r²SCAN predicts that a Ga(Si) center in cubic RhLaSi (No. 198) (1-in-8 replacement) has a density of states within about 0.4 eV of the Fermi level of 0.493 states/eV per atom.

HSE predicts that a Sn(Al) center (next to 4 Al and 8 Pt) in monoclinic Al3CuPt4 (No. 12) (1-in-12 replacement) has a density of states within about 0.4 eV of the Fermi level of 0.206 states/eV per atom.

HSE gives a neutral V(Ta) center in tetragonal PdNbTa (No. 129) (24-atom supercell) a density of states within about 0.4 eV of the Fermi level of 0.597 states/eV per atom.

HSE predicts that tetragonal ZnPd7Sb2As2 (No. 139) has a density of states within about 0.4 eV of the Fermi level of 0.337 states/eV per atom.

GGA-PBEsol gives a neutral V(C) center (next to 1 Nb, 1 Ta and 4 Ti) in tetragonal ordered TiTa0.5Nb0.5C2 (No. 139) (32-atom supercell) a density of states within about 0.4 eV of the Fermi level of 0.308 states/eV per atom.

r²SCAN gives Sn substituting for Si in Y5Si3 (P63/mcm) (1 in 12) a density of states within about 0.4 eV of the Fermi level of 0.565 states/eV per atom.

WC predicts that a neutral V(W) center in orthorhombic ordered W0.5Mo0.5Rh (No. 25) (32-atom supercell) has a density of states within about 0.4 eV of the Fermi level of 0.861 states/eV per atom.

r²SCAN predicts that a neutral V(N) center in tetragonal BiInCa2N (No. 123) (30-atom supercell) has a density of states within about 0.4 eV of the Fermi level of 0.167 states/eV per atom.

HSE gives a neutral Sb(Pd) center in hexagonal Pd2ZrSb (No. 194) (32-atom supercell) a density of states within about 0.4 eV of the Fermi level of 0.319 states/eV per atom.

GGA-PBEsol predicts that hexagonal Sc8Te (No. 189) has a density of states within about 0.4 eV of the Fermi level of 1.179 states/eV per atom.

GGA-PBEsol predicts that a neutral Al(Y) center in hexagonal AlPd2Y (No. 194) (32-atom supercell) has a density of states within about 0.4 eV of the Fermi level of 0.516 states/eV per atom.

HSE gives a Ce(Nb) center (4-fold site) in gamma-Nb4N3 (12.5% Ce doping) a density of states within about 0.4 eV of the Fermi level of 0.401 states/eV per atom.

optB88-vdW predicts that a neutral V(Au) center (site 2 of 4) in triclinic Ag3Au7 (No. 2) (30-atom supercell) (remark: doubtful) has a density of states within about 0.4 eV of the Fermi level of 0.255 states/eV per atom.

AM05 predicts that hexagonal ordered Sn0.5Si0.25Ge0.25 (No. 186) has a density of states within about 0.4 eV of the Fermi level of 0.041 states/eV per atom.

LDA predicts that triclinic Ge4C (No. 2) has a density of states within about 0.4 eV of the Fermi level of 0.067 states/eV per atom.

HISS gives an In(Zn) center in orthorhombic Zn2Pd5Si (No. 55) (1-in-8 replacement) a density of states within about 0.4 eV of the Fermi level of 0.226 states/eV per atom.

LDA predicts that a Mg(Cu) center (site 2 of 2) in famatinite (Cu3SbS4) (1-in-12 replacement) has a density of states within about 0.4 eV of the Fermi level of 0.318 states/eV per atom.

HSE predicts that LaPt2B2C (I4/mmm) has a density of states within about 0.4 eV of the Fermi level of 0.288 states/eV per atom.

r2SCAN+SOC gives a neutral B(i) center in tetragonal GaCuHf4 (No. 124) (24-atom supercell) a density of states within about 0.4 eV of the Fermi level of 0.904 states/eV per atom.

r2SCAN+SOC gives a Ge(C) center (next to 1 Ti and 3 W) in trigonal TiWSiC3 (No. 156) (1-in-12 replacement) a density of states within about 0.4 eV of the Fermi level of 0.312 states/eV per atom.

HISS gives tetragonal ZnPd6Nb (No. 123) a density of states within about 0.4 eV of the Fermi level of 0.193 states/eV per atom.

PBEsol+SOC predicts that Nb substituting for Ir in CrIr3 (Pm-3m) (16.7% Nb) has a density of states within about 0.4 eV of the Fermi level of 0.873 states/eV per atom, a net spin moment of the cell of 1.917 μB, a largest spin moment on one atom of 1.272 μB and a largest orbital moment on one atom, in size of 0.039 μB.

rMS-RPBEl predicts that a Ni(Cu) center in tetragonal InCuAu (No. 107) (1-in-9 replacement) has a density of states within about 0.4 eV of the Fermi level of 0.327 states/eV per atom.

vdW-DF-cx predicts that a Pt(Pd) center in tetragonal Zn2Pd2Ca (No. 127) (1-in-12 replacement) has a density of states within about 0.4 eV of the Fermi level of 0.334 states/eV per atom.

r²SCAN predicts that a neutral V(Cu) center (site 1 of 2) in triclinic Cu4Pt7 (No. 2) (33-atom supercell) has a density of states within about 0.4 eV of the Fermi level of 0.879 states/eV per atom.

optPBE-vdW gives a neutral V(Ta) center in orthorhombic Ta2LaN4 (No. 63) (42-atom supercell) a density of states within about 0.4 eV of the Fermi level of 0.050 states/eV per atom.

r2SCAN+SOC gives tetragonal GaPt4Si (No. 123) a density of states within about 0.4 eV of the Fermi level of 0.189 states/eV per atom.

r2SCAN+SOC gives a neutral Ca(i) center in tetragonal ZnIr4Ca2P3 (No. 115) (30-atom supercell) a density of states within about 0.4 eV of the Fermi level of 0.338 states/eV per atom.

MS-B86bl gives trigonal SnTaHfS6 (No. 156) a density of states within about 0.4 eV of the Fermi level of 0.228 states/eV per atom.

HSE predicts that tetragonal Ga4Zn3Ba (No. 123) (remark: doubtful) has a density of states within about 0.4 eV of the Fermi level of 0.316 states/eV per atom.

r²SCAN predicts that a neutral O(i) center in tetragonal Cu2TiGe (No. 123) (32-atom supercell) has a density of states within about 0.4 eV of the Fermi level of 0.435 states/eV per atom.

rVV10 gives tetragonal Pt3ZrMg2 (No. 123) a density of states within about 0.4 eV of the Fermi level of 0.534 states/eV per atom.